DFT results

- B2H6 adsorbed on bare C54-TiSi2(001), coverage 0.64 per nm², intact: r2SCAN+rVV10 (remark: the thin slab distorts; the surface is metastable, as it has a lower form; at best metastable, as a reacted form is lower in r2SCAN+rVV10) min. d(B–Ti), adsorbate B to surface Ti 2.37 Å, min. d(H–Ti), adsorbate H to surface Ti 2.07 Å, largest change in B-H bond length on adsorption 0.023 Å